First-principles data

crystal, space group, functional, remark, result
AsSb, P6₃mc, RPA@r²SCAN, -, formation energy per atom 0.3 eV per atom
LiNbRuSi, F-43m, PBEsol, without LO-TO splitting, top zone-centre optical mode 470 cm^-1